{"compound": "Ac1 F6 La1", "space_group": "Fm-3m", "method": "r2SCAN", "theoretical min. direct gap [eV]": 5.13}